1. Mo5CoPd3Pt (space group Pmm2), on the lattice of Cu5CoPd3Pt: r2SCAN net spin moment 0.12 μB per atom
2. Mo4Ir3Ni3 (space group P3m1): LDA net spin moment 0.02 μB per atom
3. V2Pt3S4Se6 (space group P3m1), -1.5% biaxial strain in the (0001) plane: rev-vdW-DF2 net spin moment 0.15 μB per atom
4. SrFeCr2O8 (space group P-3m1), +2% uniaxial strain along [11-20]: r2SCAN net spin moment 0.33 μB per atom
5. LiFeBr2I2 (space group C2), -1.5% biaxial strain in the (001) plane: vdW-DF2 net spin moment 0.00 μB per atom
6. Ti2NbTe4 (space group C2/m), +1.5% biaxial strain in the (001) plane: PBEsol net spin moment 0.11 μB per atom
7. NiZrGeAs (space group P4/nmm), +2.25% shear strain between [110] and [001]: r2SCAN net spin moment 0.09 μB per atom
8. KGdTe2 (space group R-3m), +1.5% uniaxial strain along [1-100], other dimensions held: r2SCAN net spin moment 1.75 μB per atom
9. RuAg3Co2 (space group P3m1), on the lattice of RuNi3Co2: PBEsol net spin moment 0.39 μB per atom
10. K2BaMnV2O8 (space group P-3m1), -1% biaxial strain in the (11-20) plane: mBJ net spin moment 0.36 μB per atom
11. beta-manganese monoboride, -0.75% uniaxial strain along [010]: PBEsol net spin moment 0.88 μB per atom; vs expt.: unstrained MnB (Pnma): saturation moment per atom 0.97 μB (0 K)
12. Sc4Mn4PbSi3 (space group I4mm), spins alternating (110) planes: HSE06 net spin moment 0.00 μB per atom
13. Fe2Mn (space group C2/m), -1.5% uniaxial strain along [010]: HSE03 net spin moment 0.00 μB per atom
14. CrMn2Co (space group Fm-3m): rSCAN (remark: doubtful: the run may have ended in a false, metastable or unconverged electronic or spin state) net spin moment 2.82 μB per atom
15. Co3AgCu4 (space group P2/m): WC net spin moment 0.59 μB per atom
16. CoNi5 (space group P4/mmm), +1% biaxial strain in the (001) plane: optB86b-vdW net spin moment 0.77 μB per atom
17. UAgGa (space group P63/mmc): HSE06 net spin moment 1.07 μB per atom
18. NpPd2Si2 (space group I4/mmm), +3.6% biaxial strain in the (110) plane, other dimensions held: HSE06 (remark: not the ground state; doubtful: the cell isn't fully relaxed) net spin moment 0.86 μB per atom
19. MnCoP (space group P-62m): optB88-vdW net spin moment 0.99 μB per atom; vs expt.: MnCoP (Pnma): saturation moment per atom 1 μB (approximate)
20. MnRhAsO (space group Pmmn), spins parallel: r2SCAN net spin moment 1.16 μB per atom
21. Pd2Ni (space group Pnma), spins ferromagnetic: r2SCAN-L (remark: doubtful) net spin moment 0.48 μB per atom
22. MnCo4In3 (space group R-3m), +0.5% biaxial strain in the (0001) plane: r2SCAN net spin moment 0.94 μB per atom
23. Rb2MnFeC6N6 (space group Fm-3m): HSE06 net spin moment 0.31 μB per atom
24. NaCuPS4 (space group I-4): mBEEF net spin moment 0.14 μB per atom
25. BiTiF6 (space group R-3): r2SCAN net spin moment 0.12 μB per atom
26. ZrMn4In (space group F-43m), spins tetrahedral: LDA net spin moment 0.00 μB per atom
27. Ti2VSSe5 (space group P3m1), +1.5% shear strain between [11-20] and [1-100]: rev-vdW-DF2 net spin moment 0.11 μB per atom
28. Ba2FeF6 (space group I4/mmm), spins ferromagnetic: r2SCAN net spin moment 0.44 μB per atom
29. Hf2VS6 (space group R-3), at 1 GPa: vdW-DF2 net spin moment 0.12 μB per atom
30. Mn4Pt2CuAg (space group C222), +1% biaxial strain in the (001) plane: HISS (remark: doubtful: the result may have an error that comes from the set-up or the analysis) net spin moment 0.03 μB per atom
31. Fe8CoNi (space group P3m1): PBEsol net spin moment 0.28 μB per atom
32. Cs2BaIrO4 (space group I-4m2): PBEsol (remark: not the ground state; doubtful: a reported test of magnetic order or of stability may not show what is said of it) net spin moment 0.00 μB per atom